First-principles data

alpha-Ga2O3 (R-3c)
functional: GGA-PBEsol
ΔEf: -1.9 eV atom⁻¹
experiment: Ga2O3 (C2/m): formation enthalpy -1080 kJ/mol, or -2.23 eV/atom

Al5Ni4Ru (C2/m)
functional: r²SCAN
ΔEf: -0.7 eV atom⁻¹

Hf2N6Sc3Zr (C2/m)
functional: GGA-PBEsol
ΔEf: -2.1 eV atom⁻¹

CaHPZn (P63mc)
functional: PET-OMAD-S (machine-learned potential)
ΔEf: -0.7 eV atom⁻¹

Hf2N4NbTi (I-4m2)
functional: HSE
remark: doubtful: it includes the strain energy of another functional's geometry
ΔEf: -1.6 eV atom⁻¹

MgO4Ti2 (Cmcm)
functional: HSE
ΔEf: -2.9 eV atom⁻¹

Al4MnPt2 (R-3m)
functional: GGA-PBEsol
ΔEf: -0.8 eV atom⁻¹

MgPb4Se5 (C2/m)
functional: HSE
ΔEf: -0.7 eV atom⁻¹

Ti6Al2C (Fm-3m)
functional: SevenNet-l3i5 (machine-learned potential)
ΔEf: -0.5 eV atom⁻¹

CrF6Ge2 (P-1)
functional: HSE
remark: doubtful: it includes the strain energy of another functional's geometry
ΔEf: -2.3 eV atom⁻¹

Al2B2GaN2P3 (Imm2)
functional: GGA-PBEsol
ΔEf: -0.2 eV atom⁻¹

ordered AtBr0.5Cl2.5 (Cm)
functional: r2SCAN+D3(BJ)
remark: doubtful: it relaxed to a cell whose proportions differ from the given one's by over 8%
ΔEf: -0.5 eV atom⁻¹